First-principles data

diamond-cubic germanium [Fd3̄m], N_Ge–Ga_Ge center, at the measured lattice, charge -1, spin 1/2, about C3v symmetry, nucleus: Ge with 4 Ge at 2.45 to 2.46 Å, 9.67 Å from the atom with the most spin, mean of 3 alike
functional: HSE06
remark: the cell is far too small for this state; sensitive to the k-mesh; rough, as it's sensitive to the k-mesh; the isotropic part lacks core polarization
smallest-magnitude principal value of the ⁷³Ge hyperfine tensor: -6.08 MHz
⁷³Ge principal hyperfine coupling constant of intermediate magnitude: -6.08 MHz
⁷³Ge A-tensor eigenvalue of largest magnitude: -6.52 MHz